First-principles data

Compound	Symmetry	System	Functional	⟨ε_⊥⟩ [%]
Hf3NbC2Si2	P3m1, No. 156	+1.5% uniaxial strain along [1-100]	r²SCAN	-0.468